amorphous In-Zn-O with In:Zn = 5:1, In atom (bonded to 5 O; 3.39 Å from the defect) at an O vacancy holding one H (charge +1; as H on metal; the missing O was bonded to 3 In and 1 Zn; nearest metals In at 2.1 Å, In at 2.2 Å, In at 2.6 Å, Zn at 3.3 Å and In at 3.4 Å)
functional: LAK on r²SCAN geometries
remark: such values missed their lab check, which had only other elements; a learned potential made the glass
¹¹⁵In quadrupole coupling C_Q (eQV_zz/h): 262 MHz

amorphous In-Zn-O with In:Zn = 2:1, In atom (bonded to 5 O; 3.67 Å from the defect) at an O vacancy with one H 2.7 Å away (charge -1; as H on metal; the missing O was bonded to 3 In and 1 Zn; the metals nearest to the vacant site are In at 1.5 Å, In at 2.1 Å, Zn at 2.2 Å, In at 2.4 Å and In at 3.7 Å)
functional: DFT (r2SCAN)
remark: such values missed their lab check, which had only other elements; a learned potential made the glass; it may ionize in a larger cell; metals trap two of the electrons, and in HSE06 such forms are almost never as stable as charge +1
¹¹⁵In quadrupole coupling C_Q (eQV_zz/h): 217 MHz
asymmetry ηQ of the quadrupole coupling tensor: 0.44